When trigonal Mg2BC2N2(CN) (P3m1, no. 156) is calculated with r2SCAN+rVV10, the formation energy per atom is 0.0 eV/atom.

When rhombohedral Sr3PbNiO6 (R-3c, no. 167) is calculated with r2SCAN+U, the cell volume per atom is 14 A^3/atom.

When monoclinic MgMnF4 (P21/c, no. 14) is calculated with r2SCAN+U+rVV10, the formation energy per atom is -3.4 eV/atom.

When CsGa19Ge17Te18 (R3m) is calculated with r2SCAN+rVV10, the formation energy per atom is -0.3 eV/atom.